sulfur at the symmetric [-111] tilt boundary Σ7 (321) of fcc rhodium (solute in place of Rh, solute density per area 1.23 nm⁻²) was studied in r²SCAN, where its minimum S–Rh separation equals 2.29 Å, its Bader charge q_B of the S impurity equals -0.35 e and its GB expansion along the plane normal, referenced to the clean GB equals -0.01 Å.